{"compound": "W3Se2S3Te", "space_group": "Cm", "method": "r²SCAN+D3(BJ)", "directional harmonic mean hole mass ⟨1/mh*⟩⁻¹ [m₀]": 0.816, "E_mix (ref. W3Se5Te and W3S5Te, both Cm) [meV per atom]": -3.076}
{"compound": "SrNb2O6", "space_group": "C2/m", "method": "DFT (PBEsol)", "remark": "doubtful", "directional harmonic mean hole mass ⟨1/mh*⟩⁻¹ [m₀]": 1.232}